formula	symmetry	theory	remark	excess enthalpy over a mechanical mixture of Fmmm Cs2As3 and Fmmm Cs2P3 [meV per atom]
AsCs4P5	Cm, No. 8	DFT (PBEsol)	doubtful: the cell and its end members may not have kept one structure	9.230